Relaxed structures from a DFT study of Sn substituting for Al at the Σ3 (111)[1-10] symmetric tilt grain boundary in CsCl-type RhAl

They can include metastable forms and reference structures, such as a clean host or a free molecule. Learned potentials proposed many of the starting structures, and made any amorphous part.

A periodic cell (Al63Rh64Sn), relaxed in r2SCAN:
128
Lattice="11.9142 0 0 0 11.9142 0 0 0 11.9142" pbc="T T T"
Rh 5.959 5.959 0
Rh 8.932 5.959 0
Rh 5.959 8.933 0
Rh 8.932 8.933 0
Sn 1.488 1.489 1.49
Al 4.511 1.489 1.49
Al 7.445 1.489 1.49
Al 10.38 1.489 1.49
Al 1.488 4.512 1.49
Al 4.477 4.478 1.49
Al 7.445 4.47 1.49
Al 10.414 4.478 1.49
Al 1.488 7.446 1.49
Al 4.469 7.446 1.49
Al 7.445 7.446 1.49
Al 10.422 7.446 1.49
Al 1.488 10.381 1.49
Al 4.477 10.415 1.49
Al 7.445 10.423 1.49
Al 10.414 10.415 1.49
Rh 3.006 3.007 3.008
Rh 5.962 2.982 2.982
Rh 8.928 2.982 2.982
Rh 11.884 3.007 3.008
Rh 2.981 5.963 2.982
Rh 5.959 5.959 2.98
Rh 8.932 5.959 2.98
Rh 11.91 5.964 2.982
Rh 2.981 8.929 2.982
Rh 5.959 8.933 2.98
Rh 8.932 8.933 2.98
Rh 11.91 8.929 2.982
Rh 3.006 11.885 3.008
Rh 5.963 11.911 2.982
Rh 8.928 11.911 2.982
Rh 11.884 11.885 3.008
Al 1.488 1.489 4.513
Al 4.477 1.489 4.478
Al 7.445 1.489 4.47
Al 10.414 1.489 4.478
Al 1.488 4.478 4.478
Al 4.478 4.478 4.479
Al 7.445 4.471 4.471
Al 10.413 4.478 4.479
Al 1.488 7.446 4.47
Al 4.47 7.446 4.471
Al 7.445 7.446 4.47
Al 10.421 7.446 4.471
Al 1.488 10.415 4.478
Al 4.478 10.414 4.479
Al 7.445 10.422 4.471
Al 10.413 10.414 4.479
Rh 5.959 -0.001 5.96
Rh 8.932 -0.001 5.96
Rh 2.981 2.982 5.964
Rh 5.959 2.979 5.96
Rh 8.932 2.979 5.96
Rh 11.91 2.982 5.964
Rh 2.979 5.959 5.96
Rh 5.958 5.959 5.96
Rh 8.933 5.959 5.96
Rh 11.912 5.959 5.96
Rh 2.979 8.933 5.96
Rh 5.958 8.934 5.96
Rh 8.933 8.934 5.96
Rh 11.912 8.933 5.96
Rh 2.981 11.911 5.964
Rh 11.91 11.911 5.964
Al 1.488 1.489 7.447
Al 4.469 1.489 7.447
Al 7.445 1.489 7.447
Al 10.422 1.489 7.447
Al 1.488 4.47 7.447
Al 4.47 4.471 7.447
Al 7.445 4.469 7.447
Al 10.421 4.471 7.447
Al 1.488 7.446 7.447
Al 4.468 7.446 7.447
Al 7.445 7.446 7.447
Al 10.423 7.446 7.447
Al 1.488 10.423 7.447
Al 4.47 10.422 7.447
Al 7.445 10.424 7.447
Al 10.421 10.422 7.447
Rh 5.959 -0.001 8.934
Rh 8.932 -0.001 8.934
Rh 2.981 2.982 8.93
Rh 5.959 2.979 8.934
Rh 8.932 2.979 8.934
Rh 11.91 2.982 8.93
Rh 2.978 5.959 8.934
Rh 5.958 5.959 8.934
Rh 8.933 5.959 8.934
Rh 11.912 5.959 8.934
Rh 2.979 8.933 8.934
Rh 5.958 8.934 8.934
Rh 8.933 8.934 8.934
Rh 11.912 8.933 8.934
Rh 2.981 11.911 8.93
Rh 11.91 11.911 8.93
Al 1.488 1.489 10.381
Al 4.477 1.489 10.416
Al 7.445 1.489 10.424
Al 10.414 1.489 10.416
Al 1.488 4.478 10.416
Al 4.478 4.478 10.415
Al 7.445 4.471 10.423
Al 10.413 4.478 10.415
Al 1.488 7.446 10.424
Al 4.47 7.446 10.423
Al 7.445 7.446 10.424
Al 10.421 7.446 10.423
Al 1.488 10.415 10.415
Al 4.478 10.414 10.415
Al 7.445 10.422 10.423
Al 10.413 10.414 10.415
Rh 3.006 3.007 11.886
Rh 5.962 2.982 11.912
Rh 8.928 2.982 11.912
Rh 11.885 3.007 11.886
Rh 2.981 5.963 11.912
Rh 11.91 5.963 11.912
Rh 2.981 8.929 11.911
Rh 11.91 8.929 11.911
Rh 3.006 11.885 11.886
Rh 5.963 11.911 11.911
Rh 8.928 11.911 11.912
Rh 11.884 11.885 11.886

A periodic cell (Al55Rh56Sn), relaxed in r2SCAN with the first 20 atoms held:
112
Lattice="8.4246 0 0 4.2123 7.2959 0 0 0 24.8671" pbc="T T T"
Rh 2.106 1.216 0
Rh 6.318 1.216 0
Rh 4.212 4.864 0
Rh 8.425 4.864 0
Al 0 0 1.223
Al 4.212 0 1.223
Al 2.106 3.648 1.223
Al 6.318 3.648 1.223
Rh 4.212 2.432 1.934
Rh 8.425 2.432 1.934
Rh 6.318 6.08 1.934
Rh 10.531 6.08 1.934
Rh 4.212 2.432 22.933
Rh 8.425 2.432 22.933
Rh 6.318 6.08 22.933
Rh 10.531 6.08 22.933
Al 0 0 23.644
Al 4.212 0 23.644
Al 2.106 3.648 23.644
Al 6.318 3.648 23.644
Al 2.106 1.216 2.7
Al 6.318 1.216 2.7
Al 4.212 4.863 2.7
Al 8.424 4.864 2.701
Rh 2.106 3.647 3.668
Rh 6.317 3.646 3.668
Rh 4.212 7.295 3.667
Rh 8.424 7.295 3.668
Al 4.212 2.43 4.464
Al 8.424 2.431 4.464
Al 6.318 6.078 4.464
Al 10.53 6.078 4.464
Rh 2.105 1.214 5.339
Rh 6.317 1.214 5.339
Rh 4.211 4.862 5.339
Rh 8.424 4.862 5.34
Al 2.104 3.645 6.196
Al 6.318 3.645 6.196
Al 4.211 7.292 6.194
Al 8.423 7.292 6.196
Rh 4.211 2.427 7.048
Rh 8.423 2.429 7.047
Rh 6.319 6.074 7.047
Rh 10.527 6.074 7.047
Al 2.107 1.212 7.912
Al 6.315 1.212 7.912
Al 4.211 4.857 7.912
Al 8.423 4.859 7.925
Rh 6.321 3.645 8.728
Rh 10.525 3.645 8.728
Rh 4.211 7.29 8.714
Rh 8.423 7.285 8.728
Al 4.211 2.426 9.689
Al 8.423 2.455 9.675
Al 6.343 6.059 9.675
Al 10.504 6.059 9.675
Rh 2.136 1.228 10.429
Rh 6.285 1.228 10.429
Rh 4.211 4.821 10.428
Rh 8.423 4.857 10.481
Al 2.106 3.641 11.204
Al 6.315 3.641 11.204
Al 8.422 7.291 11.204
Sn 4.21 7.29 11.329
Rh 4.21 2.431 12.458
Rh 8.423 2.491 12.484
Rh 6.372 6.047 12.485
Rh 10.474 6.047 12.484
Al 4.211 0 13.67
Al 2.11 3.639 13.67
Al 6.312 3.639 13.67
Al 4.211 7.288 13.821
Rh 2.104 1.209 14.411
Rh 6.318 1.209 14.411
Rh 4.211 4.858 14.411
Rh 8.423 4.858 14.391
Al 4.211 2.426 15.168
Al 8.423 2.439 15.182
Al 6.329 6.067 15.182
Al 10.518 6.067 15.182
Rh 2.104 3.643 16.134
Rh 6.318 3.643 16.134
Rh 8.423 7.29 16.135
Rh 4.211 7.29 16.188
Al 2.11 1.214 16.945
Al 6.312 1.214 16.945
Al 4.211 4.853 16.945
Al 8.424 4.859 16.937
Rh 4.211 2.427 17.814
Rh 8.424 2.43 17.819
Rh 6.32 6.074 17.819
Rh 10.527 6.074 17.819
Al 2.104 3.645 18.668
Al 6.319 3.645 18.668
Al 4.211 7.293 18.691
Al 8.424 7.292 18.668
Rh 2.107 1.214 19.527
Rh 6.316 1.214 19.527
Rh 4.212 4.86 19.527
Rh 8.424 4.862 19.525
Al 4.212 2.43 20.401
Al 8.424 2.431 20.402
Al 6.319 6.078 20.402
Al 10.529 6.078 20.402
Rh 2.106 3.647 21.198
Rh 6.318 3.647 21.198
Rh 4.212 7.295 21.203
Rh 8.424 7.295 21.198
Al 2.107 1.216 22.166
Al 6.318 1.216 22.166
Al 4.212 4.863 22.166
Al 8.425 4.864 22.165

A periodic cell (Al55Rh56Sn), relaxed in r2SCAN with the first 20 atoms held:
112
Lattice="8.4246 0 0 4.2123 7.2959 0 0 0 24.8671" pbc="T T T"
Rh 2.106 1.216 0
Rh 6.318 1.216 0
Rh 4.212 4.864 0
Rh 8.425 4.864 0
Al 0 0 1.223
Al 4.212 0 1.223
Al 2.106 3.648 1.223
Al 6.318 3.648 1.223
Rh 4.212 2.432 1.934
Rh 8.425 2.432 1.934
Rh 6.318 6.08 1.934
Rh 10.531 6.08 1.934
Rh 4.212 2.432 22.933
Rh 8.425 2.432 22.933
Rh 6.318 6.08 22.933
Rh 10.531 6.08 22.933
Al 0 0 23.644
Al 4.212 0 23.644
Al 2.106 3.648 23.644
Al 6.318 3.648 23.644
Al 2.106 1.215 2.703
Al 6.318 1.216 2.703
Al 4.212 4.864 2.703
Al 8.424 4.864 2.701
Rh 2.105 3.647 3.672
Rh 6.318 3.647 3.672
Rh 4.212 7.295 3.673
Rh 8.424 7.294 3.672
Al 4.212 2.43 4.465
Al 8.424 2.429 4.47
Al 6.317 6.078 4.47
Al 10.531 6.079 4.47
Rh 2.105 1.214 5.349
Rh 6.318 1.214 5.349
Rh 4.212 4.861 5.35
Rh 8.424 4.862 5.347
Al 6.319 3.646 6.203
Al 10.528 3.646 6.203
Al 4.211 7.292 6.205
Al 8.424 7.29 6.203
Rh 4.211 2.427 7.046
Rh 8.423 2.426 7.062
Rh 6.316 6.076 7.062
Rh 10.53 6.076 7.061
Al 2.08 1.197 7.93
Al 6.342 1.197 7.93
Al 4.211 4.888 7.93
Al 8.423 4.859 7.925
Rh 6.342 3.657 8.746
Rh 10.504 3.657 8.745
Rh 8.423 7.261 8.745
Rh 4.211 7.291 8.753
Al 8.423 2.421 9.72
Al 6.312 6.077 9.72
Al 10.534 6.077 9.72
Sn 4.211 2.426 9.767
Rh 2.062 1.185 10.517
Rh 6.36 1.185 10.517
Rh 4.211 4.908 10.518
Rh 8.423 4.858 10.475
Al 6.373 3.674 11.244
Al 10.472 3.674 11.244
Al 8.423 7.224 11.243
Al 4.211 7.29 11.238
Rh 4.211 2.432 12.521
Rh 8.423 2.438 12.46
Rh 6.323 6.074 12.46
Rh 10.522 6.074 12.46
Al 4.211 0.003 13.686
Al 2.111 3.639 13.687
Al 6.31 3.639 13.687
Al 4.211 7.29 13.685
Rh 2.101 1.209 14.395
Rh 6.319 1.208 14.395
Rh 4.21 4.862 14.396
Rh 8.423 4.858 14.387
Al 4.21 2.427 15.183
Al 8.423 2.428 15.165
Al 6.318 6.074 15.165
Al 10.528 6.074 15.165
Rh 6.318 3.644 16.134
Rh 10.528 3.644 16.134
Rh 4.211 7.291 16.134
Rh 8.423 7.29 16.134
Al 2.104 1.211 16.932
Al 6.318 1.211 16.932
Al 4.211 4.861 16.932
Al 8.423 4.86 16.93
Rh 4.211 2.428 17.81
Rh 8.423 2.428 17.809
Rh 6.317 6.076 17.809
Rh 10.529 6.076 17.809
Al 2.105 3.645 18.665
Al 6.318 3.645 18.665
Al 4.211 7.293 18.664
Al 8.423 7.293 18.665
Rh 2.105 1.214 19.52
Rh 6.317 1.214 19.52
Rh 4.211 4.862 19.52
Rh 8.424 4.862 19.52
Al 4.212 2.431 20.398
Al 8.424 2.431 20.396
Al 6.318 6.079 20.396
Al 10.53 6.079 20.396
Rh 2.106 3.647 21.195
Rh 6.318 3.647 21.196
Rh 4.212 7.295 21.196
Rh 8.424 7.295 21.196
Al 2.106 1.216 22.162
Al 6.318 1.216 22.163
Al 4.212 4.864 22.163
Al 8.424 4.864 22.162

A slab (Al55Rh56Sn), relaxed in r2SCAN with the first 20 atoms held:
112
Lattice="8.4246 0 0 4.2123 7.2959 0 0 0 36.31" pbc="T T F"
Rh 4.208 2.438 16.63
Rh 8.42 2.438 16.63
Rh 6.314 6.086 16.63
Rh 10.526 6.086 16.63
Al 4.208 0.006 17.323
Al 8.421 0.006 17.323
Al 6.314 3.654 17.323
Al 10.527 3.654 17.323
Rh 2.102 1.222 18.542
Rh 6.314 1.222 18.542
Rh 4.208 4.87 18.542
Rh 8.42 4.87 18.542
Al 4.208 0.006 19.759
Al 8.421 0.006 19.759
Al 6.314 3.654 19.759
Al 10.527 3.654 19.759
Rh 4.208 2.438 20.448
Rh 8.42 2.438 20.448
Rh 6.314 6.086 20.448
Rh 10.526 6.086 20.448
Rh 4.207 2.437 6.502
Rh 8.419 2.437 6.502
Rh 6.313 6.085 6.502
Rh 10.525 6.085 6.502
Al 4.207 0.006 7.135
Al 8.419 0.006 7.135
Al 6.313 3.654 7.135
Al 10.525 3.654 7.135
Rh 2.1 1.221 8.093
Rh 6.313 1.221 8.093
Rh 4.207 4.869 8.093
Rh 8.419 4.869 8.093
Al 4.207 2.438 8.889
Al 8.419 2.438 8.889
Al 6.313 6.086 8.889
Al 10.525 6.086 8.889
Rh 4.207 0.005 9.8
Rh 8.419 0.005 9.8
Rh 6.313 3.653 9.8
Rh 10.525 3.653 9.8
Al 2.101 1.221 10.592
Al 6.313 1.221 10.592
Al 4.207 4.869 10.592
Al 8.419 4.869 10.592
Rh 4.207 2.438 11.5
Rh 8.419 2.438 11.5
Rh 6.313 6.085 11.5
Rh 10.525 6.085 11.5
Al 4.207 0.005 12.32
Al 8.419 0.005 12.32
Al 6.313 3.652 12.32
Al 10.526 3.652 12.32
Rh 2.101 1.221 13.199
Rh 6.313 1.221 13.199
Rh 4.207 4.869 13.199
Rh 8.419 4.869 13.199
Al 4.207 2.437 14.073
Al 8.42 2.437 14.074
Al 6.314 6.085 14.074
Al 10.526 6.085 14.074
Rh 4.207 0.005 14.877
Rh 8.42 0.005 14.877
Rh 6.314 3.653 14.877
Rh 10.526 3.653 14.878
Al 2.101 1.222 15.833
Al 6.314 1.222 15.833
Al 4.208 4.87 15.833
Al 8.42 4.87 15.833
Al 2.101 1.221 21.246
Al 6.314 1.221 21.246
Al 4.208 4.87 21.246
Al 8.42 4.869 21.244
Rh 4.208 0.006 22.201
Rh 8.42 0.005 22.206
Rh 6.313 3.652 22.201
Rh 10.527 3.652 22.201
Al 4.208 2.437 23.011
Al 8.42 2.436 23.009
Al 6.313 6.085 23.009
Al 10.527 6.085 23.009
Rh 2.101 1.219 23.88
Rh 6.315 1.219 23.88
Rh 4.208 4.869 23.879
Rh 8.42 4.868 23.872
Al 4.208 0.005 24.749
Al 6.312 3.651 24.749
Al 10.527 3.651 24.749
Al 8.42 0.004 24.771
Rh 4.208 2.435 25.587
Rh 8.42 2.441 25.584
Rh 6.319 6.08 25.584
Rh 10.521 6.08 25.584
Al 2.095 1.215 26.477
Al 6.32 1.215 26.477
Al 4.208 4.874 26.477
Al 8.42 4.867 26.469
Rh 4.208 0.007 27.259
Rh 8.42 0.003 27.283
Rh 6.311 3.649 27.26
Rh 10.529 3.648 27.26
Al 4.208 2.435 28.315
Al 8.42 2.428 28.285
Al 6.307 6.086 28.284
Al 10.533 6.086 28.284
Rh 2.121 1.231 28.968
Rh 6.295 1.231 28.968
Rh 4.208 4.845 28.968
Rh 8.42 4.868 28.958
Al 6.319 3.653 29.804
Al 10.521 3.653 29.804
Al 8.42 7.293 29.804
Sn 8.419 0.002 30.173

A slab (Al55Rh56Sn), relaxed in r2SCAN with the first 20 atoms held:
112
Lattice="8.4246 0 0 4.2123 7.2959 0 0 0 36.31" pbc="T T F"
Rh 4.208 2.438 16.63
Rh 8.42 2.438 16.63
Rh 6.314 6.086 16.63
Rh 10.526 6.086 16.63
Al 4.208 0.006 17.323
Al 8.421 0.006 17.323
Al 6.314 3.654 17.323
Al 10.527 3.654 17.323
Rh 2.102 1.222 18.542
Rh 6.314 1.222 18.542
Rh 4.208 4.87 18.542
Rh 8.42 4.87 18.542
Al 4.208 0.006 19.759
Al 8.421 0.006 19.759
Al 6.314 3.654 19.759
Al 10.527 3.654 19.759
Rh 4.208 2.438 20.448
Rh 8.42 2.438 20.448
Rh 6.314 6.086 20.448
Rh 10.526 6.086 20.448
Rh 4.205 2.439 6.494
Rh 8.417 2.604 6.484
Rh 6.454 6.005 6.484
Rh 10.381 6.005 6.484
Sn 8.418 0.007 6.724
Al 4.205 0.031 7.169
Al 2.12 3.643 7.169
Al 6.29 3.643 7.169
Rh 2.094 1.22 8.078
Rh 6.316 1.22 8.078
Rh 4.205 4.875 8.078
Rh 8.418 4.87 8.153
Al 4.205 2.438 8.89
Al 8.418 2.441 8.889
Al 6.314 6.085 8.89
Al 10.521 6.085 8.889
Rh 4.206 0.014 9.809
Rh 8.418 0.006 9.777
Rh 6.305 3.65 9.809
Rh 10.531 3.65 9.809
Al 2.096 1.219 10.588
Al 6.316 1.219 10.588
Al 4.206 4.873 10.588
Al 8.418 4.87 10.619
Rh 4.206 2.438 11.505
Rh 8.418 2.438 11.501
Rh 6.312 6.086 11.501
Rh 10.525 6.086 11.501
Al 4.206 0.008 12.326
Al 8.418 0.005 12.305
Al 6.31 3.651 12.326
Al 10.527 3.651 12.326
Rh 2.099 1.221 13.199
Rh 6.314 1.221 13.199
Rh 4.207 4.872 13.199
Rh 8.419 4.87 13.204
Al 4.207 2.437 14.075
Al 8.419 2.436 14.075
Al 6.312 6.086 14.075
Al 10.526 6.086 14.075
Rh 4.207 0.005 14.878
Rh 8.419 0.005 14.875
Rh 6.313 3.653 14.878
Rh 10.525 3.653 14.878
Al 2.101 1.222 15.834
Al 6.314 1.221 15.834
Al 4.207 4.87 15.834
Al 8.42 4.869 15.837
Al 2.102 1.222 21.247
Al 6.314 1.222 21.247
Al 4.208 4.87 21.247
Al 8.42 4.869 21.247
Rh 4.208 0.005 22.202
Rh 8.42 0.005 22.202
Rh 6.314 3.653 22.202
Rh 10.526 3.653 22.202
Al 4.208 2.437 23.013
Al 8.42 2.437 23.013
Al 6.314 6.085 23.013
Al 10.526 6.085 23.013
Rh 2.102 1.221 23.877
Rh 6.314 1.221 23.877
Rh 4.208 4.869 23.877
Rh 8.42 4.869 23.877
Al 4.208 0.005 24.753
Al 8.42 0.005 24.753
Al 6.314 3.653 24.753
Al 10.526 3.653 24.753
Rh 4.208 2.437 25.587
Rh 8.42 2.437 25.587
Rh 6.314 6.085 25.587
Rh 10.526 6.085 25.587
Al 2.102 1.221 26.475
Al 6.314 1.221 26.475
Al 4.208 4.869 26.475
Al 8.42 4.869 26.475
Rh 4.208 0.005 27.259
Rh 8.42 0.005 27.259
Rh 6.314 3.653 27.259
Rh 10.526 3.653 27.259
Al 4.208 2.437 28.316
Al 8.42 2.437 28.316
Al 6.314 6.085 28.316
Al 10.526 6.085 28.316
Rh 2.102 1.222 28.96
Rh 6.314 1.222 28.96
Rh 4.208 4.87 28.96
Rh 8.42 4.87 28.96
Al 4.208 0.005 29.818
Al 8.42 0.005 29.818
Al 6.314 3.653 29.818
Al 10.526 3.653 29.818
